At the transition-state theory on rev-vdW-DF2//r2SCAN+rVV10 level, the reaction [C5H9O2]* + MoO2Cl2 → Cl* + [C5H9O2]MoO2Cl* at a full inhibitor layer of pivalic acid (bound by tBuCOOH + OH* → C5H9O2* + H2O; 3.6 per nm²) on amorphous Al2O3 film surface with an areal OH density of 7.2/nm² (cell footprint 1.11 nm², gas pressure set to 10 Pa) (remark: not checked against measurements; a higher saddle may lie on the way; an unconfirmed saddle; one patch of a glass that a learned potential made; the slab has a lower form; with estimated vibrations) shows an Arrhenius parameter Ea for the rate constant from the adsorbed state at 400 °C of 2.42 eV, a log k (base 10, k in s⁻¹) for the surface reaction from the adsorbed state at 400 °C of -5.8, a log10 kr (reverse reaction, kr in s⁻¹) at 400 °C of 3.9 and a log10 of the one-way (forward) rate per site in s⁻¹ at 400 °C, with no reverse reaction of -17.1.
According to transition-state theory on r2SCAN+rVV10, the reaction [C2H3O2]* + WCl5 → Cl* + [C2H3O2]WCl4 at a full inhibitor layer of acetic acid (bound by AcOH + NH2* → C2H3O2* + NH3; 4.3 per nm²) on amorphous Si3N4 with 4.3×10¹⁴ cm⁻² NH2 and 4.3×10¹⁴ cm⁻² NH (cell footprint 1.16 nm², gas pressure set to 10 Pa) (remark: not checked against measurements; its edge-sharing tetrahedra may be unusually reactive; one patch of a glass that a learned potential made; the slab has a lower form; with estimated vibrations) has an Arrhenius parameter Ea for the rate constant from the adsorbed state at 400 °C of 1.39 eV, a log10 A (s⁻¹), reaction from the adsorbed state, 400 °C of 13.2, a log k (base 10, k in s⁻¹) for the surface reaction from the adsorbed state at 400 °C of 2.8 and a log10 γ (γ = reaction probability per collision) at 400 °C of -7.6.
At the transition-state theory on r2SCAN+rVV10 level, the reaction Ge-H* + Ge2H6 → Ge-GeH2(GeH3)* + H2 on H/Ge(100)-(2×1) at one H per dimer atom (cell footprint 1.28 nm², gas pressure set to 10 Pa) (remark: this method missed its lab check on sticking probabilities; a lower path may exist) shows an Arrhenius parameter Ea for the rate constant from the adsorbed state at 250 °C of 1.73 eV, a log10 A (s⁻¹), reaction from the adsorbed state, 250 °C of 12.3, a log k (base 10, k in s⁻¹) for the surface reaction from the adsorbed state at 250 °C of -4.4, a log10 kr (reverse reaction, kr in s⁻¹) at 250 °C of -10.4 and a log10 γ (γ = reaction probability per collision) at 250 °C of -17.5.
At the transition-state theory on rev-vdW-DF2//r2SCAN+rVV10 level, the reaction nPrCOOH → C4H7O* + O* + H* (in which further bonds part too; nPrCOOH = butanoic acid) on pristine W(110) (cell footprint 1.13 nm², gas pressure set to 10 Pa) (remark: this method missed its lab check on sticking probabilities; the adsorbed molecule has a nearly broken bond; with estimated vibrations) shows an Arrhenius parameter Ea for the rate constant from the adsorbed state at 250 °C of 0.46 eV and a log k (base 10, k in s⁻¹) for the surface reaction from the adsorbed state at 250 °C of 8.9.